At the hybrid DFT (HSE06) level, silicon substituted for aluminum or gallium at the interface between Al₀.₅Ga₀.₅As and the GaAs(001) substrate (1.56×10¹⁴ per cm²) shows an energy relative to the main interface site (in place of Ga, in the interior of GaAs) of 0.00 eV, an energy relative to the main interface site (in place of Ga, in the second atomic layer of GaAs) of 0.00 eV, an energy relative to the main interface site (in place of Al, in the first atomic layer of Al0.5Ga0.5As) of -0.01 eV and an energy relative to the main interface site (in place of Ga, in the interior of Al0.5Ga0.5As) of 0.00 eV.
According to hybrid DFT (HSE06), S in place of Si at the interface of C54-TiSi2(111) on Si(001) (1.12×10¹⁴ per cm²) (remark: a lone dopant may differ; an idealized interface; the same calculation in r2SCAN failed its lab check) has an energy relative to the main interface site (in place of Si, in the interior of Si) of 1.81 eV, an energy relative to the main interface site (in place of Si, in the third atomic layer of Si) of 0.57 eV, an energy relative to the main interface site (in place of Si, in the first atomic layer of Si) of 0.11 eV, an energy relative to the main interface site (in place of Si, in the second atomic layer of C54-TiSi2) of 0.00 eV and an energy relative to the main interface site (in place of Si, in the interior of C54-TiSi2) of 0.60 eV.
According to hybrid DFT (HSE06), an interfacial Bi_Ge or Bi_Si defect in the Si₀.₅Ge₀.₅/Si(110) heterostructure (1.19×10¹⁴ per cm²) (remark: the alloy is an ordered stand-in) has an energy relative to the main interface site (in place of Si, in the interior of Si) of -0.01 eV, an energy relative to the main interface site (in place of Si, in the third atomic layer of Si) of 0.01 eV, an energy relative to the main interface site (in place of Ge, in the first atomic layer of Si0.5Ge0.5) of 0.00 eV and an energy relative to the main interface site (in place of Ge, in the interior of Si0.5Ge0.5) of 0.02 eV.
At the hybrid DFT (HSE06) level, Sb in place of As or P at the interface of In0.5Ga0.5As on InP(001) (1.43×10¹⁴ per cm²) shows an energy relative to the main interface site (in place of P, in the interior of InP) of 0.06 eV, an energy relative to the main interface site (in place of P, in the second atomic layer of InP) of 0.03 eV, an energy relative to the main interface site (in place of As, in the first atomic layer of In0.5Ga0.5As) of 0.00 eV and an energy relative to the main interface site (in place of As, in the interior of In0.5Ga0.5As) of -0.04 eV.